melilite-type Ba2CdGe2O7; AM05; mean electron mass 0.37 electron masses
MgCdHg3S5 [Imm2]; DFT-PBEsol; mean electron mass 0.06 electron masses